First-principles data

formula	symmetry	system	method	remark	result	expt.
Fe7WNi2	Amm2	-	EAM (force field)	doubtful: it relaxed to a cell whose proportions differ from the given one's by over 8%	transverse speed of sound in a polycrystal 2.720 km/s; elastic Debye temperature 395.2 K	-
fcc Au (111) surface	-	11.8 Å film	r²SCAN	-	work function 5.1 eV	work function 5.3 eV (single crystal, (111) face)
cubic InP	F-43m	-	WC	-	longitudinal speed of sound in a polycrystal 4.821 km/s; transverse speed of sound in a polycrystal 2.606 km/s; elastic Debye temperature 292.7 K	longitudinal speed of sound 4.99 km/s, transverse speed of sound 3.1 km/s, Debye temperature 321 K
Zr2Ag (001) surface	I4/mmm	6.0 Å film	r²SCAN	doubtful: it includes the strain energy of another functional's geometry	surface energy 2.4 J/m2	-
Al2SeS	-	two-dimensional (2D) nanosheet	PBEsol	-	ionization energy 6.1 eV	-
alpha-quartz SiO2	P3221	(0001) surface, 9.1 Å film	PBE	-	electron affinity 4.2 eV	SiO2 (amorphous): electron affinity 0.9 eV (300 K, approximate)
HfScN2	P4/mmm	-	r²SCAN	-	density of states within about 0.4 eV of the Fermi level 0.199 states/eV per atom; highest zone-centre vibration of the computed cell 517.7 cm⁻¹; energy of mixing from HfN and ScN in the Fm-3m structure -86.99 meV/atom	-
LiFeP	P4/nmm	copper on the iron site (Cu_Fe), 1 in 8	r²SCAN	-	lattice constant a 3.669 Å; lattice constant c 5.864 Å; mean distance from the doped site to its 4 nearest neighbours 2.304 Å; change in volume per atom 0.225 %	-